## Ru4Al (I4/m)
DFT (PBEsol) results
mean atomic volume: 13.5 A^3/atom